formula	symmetry	theory	isotropic shear modulus μ (Hill approximation) [GPa]	VRH Young's modulus [GPa]	elastic constant C11 [GPa]	elastic constant C12 [GPa]	elastic constant C44 [GPa]	Poisson's ratio from the Hill-averaged bulk and shear moduli
RbBaRhF₆	F4̄3m, cubic	SevenNet-0 (machine-learned potential)	15.26	40.20	57.94	26.09	14.83	0.318